Computed values

Y3LuAl4 (Im-3m) | PET-OMat-S (machine-learned potential) | Hill shear modulus 31.81 GPa | isotropic Young's modulus in the Voigt–Reuss–Hill (VRH) scheme 82.08 GPa | largest normal-mode wavenumber at the simulation cell's Brillouin-zone center 280.3 1/cm | energy relative to the composition-weighted average of YAl and LuAl in their Pm-3m forms 2.389 meV per atom | ν_VRH 0.290